Calculated properties

a Si dangling bond (backed by three O) with added Br near the interface of SiO2 on Si(001), 3.1 Å into the amorphous SiO2 from interface 1 by r²SCAN (remark: one site in one model; shallow levels aren't counted; a lower structure may be missing) -> stable charge q for E_V ≤ E_F ≤ E_C of Si 0.00 e
O interstitial near the Si4O5N2–Si(001) interface, 8.1 Å into the Si from interface 1, bonded to 2 Si at charge 0 by r²SCAN (remark: one site in one model; shallow levels aren't counted) -> stable charge q for E_V ≤ E_F ≤ E_C of Si 0.00 e
O interstitial near the interfaces of a HfO2/SiO2/Si(001) gate stack, 1.4 Å into the amorphous SiO2 from interface 1, the upper (001) face of Si against SiO2, bonded to 2 Si at charge 0 by r²SCAN (remark: one site in one model; shallow levels aren't counted; the defect moves or rebonds away from this site) -> stable charge q for E_V ≤ E_F ≤ E_C of Si 0.00 e